At the ωB97X-D3(BJ) level, gaseous Te(OH)(OEt)⁻ (doublet, anion of: ethoxo(hydroxo)tellurium) shows a minimum center–ligand bond length r(Te–O) of 2.137 angstrom, a maximum Te–O distance (central atom to ligand) of 2.156 angstrom and a θ_O-Te-O of 168 degrees.

At the ωB97X-D3(BJ) level, gaseous Te(OH)(OiPr)⁺ (doublet, cation of: hydroxo(isopropoxo)tellurium) shows a minimum center–ligand bond length r(Te–O) of 1.869 angstrom, a maximum Te–O distance (central atom to ligand) of 1.875 angstrom and a θ_O-Te-O of 94 degrees.